Calculated properties

PBE0-D3(BJ)//ωB97X-D3(BJ) predicts that the reaction TaClBr4(g) + e⁻ → TaClBr3(g) + Br⁻(g) (remark: not checked against measurements) has a thermodynamic energy threshold E_thr at 0 K of -0.36 eV.
r2SCAN+rVV10 predicts that wurtzite GaN with Mg on 4.17% of the cation sites and Sn on 4.17% of the cation sites (stress-free, one quasi-random Ga44Mg2Sn2N48 cell) (remark: this method missed its lab check) has an ε∞ perpendicular to c of 5.45 and a high-frequency dielectric constant parallel to the c axis of 5.61.
DFT (r2SCAN) predicts that an O atom (neighbours In at 2.09 Å (which has 5 O), In at 2.13 Å (6 O), In at 2.27 Å (6 O), Zn at 2.30 Å (5 O)) in amorphous InZnO_x (In/Zn = 1/2) (defect-free, quenched sample 2) (remark: not checked against measurements; a learned potential made the glass) has an initial-state O 1s core-level binding energy shift relative to the O average in the defect-free film of 0.12 eV.
rev-vdW-DF2 gives a 5-monolayer-thick WSe2 film stacked AbA/BcB/AbA/BcB/AbA (sites lettered from the bottom, anions in capitals) (remark: not checked against measurements) a lattice constant (fixed at the monolayer value) of 3.299 angstrom, an interlayer binding energy per interface of 22.48 meV/Å², a Δφ (electrostatic potential in vacuum, above minus below) of 0.0 mV and a vertical 2D polarization (up is positive) of 0.000 pC/m.
r2SCAN-D4//ωB97X-D3(BJ) predicts that the gas-phase ion-pair formation e⁻ + AuMe(NH3) → Au(NH3)⁺ + CH3⁻ + e⁻ (remark: not checked against measurements) has a thermodynamic energy threshold E_thr at 0 K of 10.37 eV.
rev-vdW-DF2 predicts that the reaction Co(Cp)* + H* → Co* + CpH* on Co/Si-terminated CoSi(100) (remark: this method missed its lab check; the saddle is only one stage's, and another may be higher; DFT didn't follow the whole path) has a barrier height from the separately adsorbed reactants of 3.00 eV.
hybrid DFT (HSE06) gives a-InGaZnO (In:Ga:Zn = 2:1:3) with one O atom replaced by F (at an O site originally bonded to In at 2.05 Å, Zn at 2.16 Å, In at 2.28 Å, In at 2.29 Å, Fermi level at the conduction band minimum, against ½F2 and ½O2) (remark: a learned potential made the glass; not checked against measurements; one site in one model) an E_f (q = +1) of -1.39 eV.
DD-RSH-CAM gives the N_i defect in ferroelectric LiTaO3 (remark: a lower state may be missing; this method missed its lab check) a (-/3-) thermodynamic transition level above the valence band edge of 5.10 eV and a (-/3-) thermodynamic transition level below the conduction band edge of 1.52 eV.
hybrid DFT (HSE06) gives a near-interface V_O at the cation-terminated In0.5Ga0.5As(001)/Al2O3 interface (5.8 Å into the amorphous Al2O3 from interface 2, the lower cation-terminated (001) face of In0.5Ga0.5As against Al2O3, at a site bonded to 3 Al) (remark: one site in one model; shallow levels aren't counted; a nearby site is lower; a lower state of another sort isn't counted; a lower structure may be missing) a charge state stable throughout the band gap of In0.5Ga0.5As of 2 e.
optB88-vdW//rev-vdW-DF2 predicts that BH2Cl* → BHCl* + H* on Ru(0001) (remark: not checked against measurements) has an energy of reaction with all species adsorbed separately of 0.04 eV.
RPBE gives diffusion of the Si vacancy along the coincidence interface of tetragonal MoSi2(110) with β-Si3N4(0001) (matched at 3:1 surface cells, rotated by 29.9°, Si3N4 strained by 3.1% and 2.8%) (remark: the same calculation in r2SCAN missed its lab check; an idealized interface) an energy change on moving the defect from bulk MoSi2 to the boundary (negative if energetically favourable) of -0.53 eV.
DFT (r2SCAN) gives the 12 O atoms (those within 4 Å of the defect) at an O vacancy (charge +2; the missing O was bonded to 1 In and 3 Zn; nearest metals Zn at 2.1 Å, In at 2.2 Å, Zn at 2.3 Å, Zn at 2.4 Å and In at 3.4 Å) in amorphous InZnO_x (In/Zn = 1/3) (remark: not checked against measurements; a learned potential made the glass; includes a lasting rearrangement of the glass; without the cell's charged background, about 0.2 eV higher per unit of positive charge) an initial-state contribution to the mean oxygen 1s binding-energy shift from the same atoms in the absence of the defect of 0.15 eV.
DFT (r2SCAN) gives a Ga atom (bonded to 4 O; 3.72 Å from the defect) at interstitial H (charge -1; as H on metal; nearest metals Zn at 1.6 Å, Ga at 1.8 Å, Zn at 2.8 Å, Zn at 2.9 Å and Ga at 2.9 Å) in amorphous In-Ga-Zn oxide (In:Ga:Zn = 1:3:2) (remark: not checked against measurements; a learned potential made the glass; usually not the lowest form at this charge; without the cell's charged background, about 0.2 eV higher per unit of positive charge; with the core hole its sign may differ) an initial-state Ga 1s core-level binding energy shift relative to the Ga average in the defect-free film of 0.15 eV and a defect-induced initial-state shift in the Ga 1s binding energy of the same atom of 0.07 eV.
r2SCAN+rVV10 gives SiF4 adsorbed at the fluorinated (0001) face of α-Al2O3, 15.3 bridging F per square nanometre (coverage 0.73 per nm², intact) a nearest nonbonded approach of adsorbate F to surface F of 2.91 angstrom and a largest Si-F bond length change, adsorbed minus free molecule of 0.001 angstrom.
DFT (r2SCAN) predicts that 4H-SiC (space group P6₃mc) with 0.781% of the Si atoms replaced by Sb (3.8×10²⁰ cm⁻³) (periodic array of neutral dopants, site beside 4 C (hexagonal), at the undoped r2SCAN lattice, site symmetry 3m, no spin-orbit coupling) (remark: the same calculation in HSE06 missed its lab check; another form is close in energy, and other methods may prefer it) has an optical mass for the same number of electrons added to the frozen bands of the undoped host of 0.407 mₑ and an unscreened free-carrier plasma energy from rigid filling of the undoped host's conduction bands to the same electron concentration of 1.13 eV.
DFT (r2SCAN) gives the Σ59 (553)[1-10] symmetric tilt grain boundary in fluorite NiSi2 (remark: not checked against measurements) a γGB of 0.879 J/m2 and an area-normalised excess volume of 0.44 angstrom.
ωB97M-V//ωB97X-D3(BJ) predicts that the gas-phase dissociative ionization e⁻ + SiCl3(NSi2H6) → SiCl2(NSi2H6)⁺ + Cl + 2 e⁻ (remark: not checked against measurements) has a thermodynamic energy threshold E_thr at 0 K of 11.64 eV.
ωB97M-V//ωB97X-D3(BJ) gives the gas-phase dissociative electron attachment e⁻ + ZrF(NMe2) → ZrF⁻ + NMe2 (remark: not checked against measurements; a ground state's spin is unsure) a thermodynamic energy threshold E_thr at 0 K of 2.88 eV.
HSE06-D3(BJ)//r2SCAN+rVV10 predicts that the reaction ZnBr* + F* + SiBr4(g) → ZnBr2* + SiFBr3(g) at a top Zn atom (originally bonded to 4 F and 1 O) on fluorinated wurtzite ZnO (10-10) surface with an F coverage of 11.9 nm⁻² (1.34 nm² cell) (remark: not checked against measurements; a state may be metastable; the surface is metastable, as it has a lower form) has a ligand uptake energy (negative = exothermic) of -1.11 eV.
DFT (r2SCAN) gives an Rh atom dissolved interstitially in amorphous TiB2 (relaxed from the largest voids, mean over sites) (remark: a learned potential made the glass) a QB(Rh), relaxed site of -0.48 e, a Bader atomic volume of Rh in the relaxed resting position of 15.8 Å³, a local magnetic moment of Rh in the relaxed position of 0.0 μ_B and a nearest-neighbor distance of Rh in the relaxed structure of 2.12 angstrom.
LAK on r2SCAN geometries gives an O atom (bonded to 3 In and 1 Ga at 2.00 to 2.21 Å) in In-Ga-Zn oxide (amorphous, 4:1:1 metal atomic ratio) (defect-free, quenched sample 3) (remark: such values missed their lab check; a learned potential made the glass) an oxygen-17 quadrupolar coupling C_Q of 2.50 MHz.
LAK on r2SCAN geometries gives an H atom (of a hydroxyl; nearest O at 1.026 and 1.47 Å; its O has Ga at 1.96 Å (which has 5 O), In at 2.40 Å (6 O), In at 2.53 Å (4 O), In at 2.57 Å (6 O)) at interstitial H (charge -1; as a hydroxyl; nearest metals In at 2.3 Å, Ga at 2.5 Å, In at 2.5 Å, Ga at 2.8 Å and Zn at 3.0 Å) in amorphous InGaZnO4 quenched at 3 K/ps (remark: such values missed their lab check, which had only other elements; a learned potential made the glass; metals trap two of the electrons, and in HSE06 such forms are almost never as stable as charge +1) a ²H NMR quadrupolar coupling parameter C_Q of 0.130 MHz and an asymmetry ηQ of the quadrupole coupling tensor of 0.13.
HSE06 on r2SCAN+rVV10 geometries gives an unsupported 6-cation-layer Hf0.5Zr0.5O2 (112) slab cleaved from the tetragonal P42/nmc phase (indexed on a 3.6 × 3.6 × 5.2 Å cell, Hf and Zr in alternate planes, bare) (remark: not checked against measurements; the film left that phase as it relaxed, and what it became depends on the search) a slab energy in excess of the bulk crystal divided by the total area of both surfaces of 1.427 J/m2, a relative energy ΔE referenced to monoclinic P21/c bulk of 669.1 meV per cation and a magnitude of the vacuum potential step across the slab of 0.01 eV.
rev-vdW-DF2 predicts that the reaction Ni(EtCp)* + H* → Ni* + EtCpH* on Ni-terminated δ-Ni2Si(100) (axes b < a < c) (EtCpH: 1-ethylcyclopentadiene) (remark: the saddle is only one stage's, and another may be higher; DFT didn't follow the whole path) has a stretched Ni-C bond length in the TS geometry (bond breaking) of 1.98 angstrom, a transition-state C–H distance for the bond being formed of 1.65 angstrom, an abs(ν_imag) at the TS, rigid slab of 734 1/cm, a net adsorbate charge at the transition state from Bader analysis of -0.32 e and a ZPE correction to Ea,fwd of 0.02 eV.
hybrid DFT (HSE06) predicts that Li and Ti co-doped wurtzite GaN (4.17% and 8.33% of cation sites, respectively) (stress-free, one quasi-random Ga42Ti4Li2N48 cell, single domain) (remark: the same calculation in r2SCAN+rVV10 missed its lab check) has a d33 of 3.1 pm/V, a d31 of -1.5 pm/V, a d15 of -2.6 pm/V and a piezoelectric strain coefficient d33,f of a laterally clamped film, along c of 2.24 pm/V.
RPBE on r2SCAN+rVV10 geometries gives an MFM capacitor at V = 0 (film: Pca21 Hf0.5Zr0.5O2 (111), both electrodes: Ru (0001)) (6 cation planes thick, ordered alloy, hcp Ru strained to fit the film, abrupt single-domain model, polarization counted from cubic fluorite, with Ta in place of all the outermost cations and 1/2 O added for each outermost cation at its top interface, polarized toward the top interface) (remark: not checked against measurements; the film became distorted at an interface) a top-interface n-type SBH change from its stoichiometric value of -0.67 eV.
DFT (PBEsol) predicts that a free-standing 4.98 nm thick (111) film of Pt (space group Fm-3m) (22 atomic layers) (remark: not checked against measurements) has a per-atom excess energy E_exc vs. bulk (0 K) of 0.069 eV per atom and an excess energy normalized by the nominal surface area at 0 K of 1.82 J/m2.
harmonic transition-state theory on optB88-vdW//rev-vdW-DF2 predicts that the reaction CH3N(C)CH2C* + O* → CH3N(C)CHC* + OH* on the Ni(111) surface (remark: the same calculation in rev-vdW-DF2 missed its lab check on barriers) has a common logarithm of the rate constant of the forward reaction in s⁻¹ per site, at 200 °C and unit coverages of 2.2, a common logarithm of the rate constant of the forward reaction in s⁻¹ per site, at 300 °C and unit coverages of 4.1, a common logarithm of the rate constant of the forward reaction in s⁻¹ per site, at 400 °C and unit coverages of 5.4 and a log10 of the reverse rate constant in s⁻¹ at 300 °C, per site at unit coverages of 5.1.
DFT (PBEsol) gives CoSb2 (space group Pnnm, No. 58) (r2SCAN structure, axes c < a < b) a ballistic conductance per unit area across the (111) plane of 0.366 ×10¹⁵ S/m².
optB88-vdW//r2SCAN+rVV10 predicts that the reaction MoO2Cl2 → MoO2Cl* + Cl* at a full inhibitor layer of ethanethiol (bound by EtSH → C2H5S* + ½ H2; 5.0 per nm²) on clean (100) surface of TiN (1.78 nm² cell) (remark: not checked against measurements; from a constrained structure, not a true saddle) has an apparent barrier (transition state vs. separated reactants) of -1.65 eV and a ΔETS, inhibited minus uninhibited surface, each at its best site of 1.83 eV.
rev-vdW-DF2//r2SCAN+rVV10 gives the reaction Hf(NMe2)3* → Hf(NMe2)2* + NMe2* (further dissociation; following Hf(NMe2)4 → Hf(NMe2)3* + NMe2*; the grafted Hf is bonded to one N of the surface) on adsorbate-free β-Si3N4(0001) (1.50 nm² cell) (remark: not checked against measurements; other bonds change too; the initial surface has a lower form) an energy of reaction of 0.93 eV.
PBE0-D3(BJ)//ωB97X-D3(BJ) predicts that gas-phase GaF(OH)2 fragmentation yielding GaF(OH) and OH (remark: not checked against measurements) has a BDE at 0 K of 4.12 eV.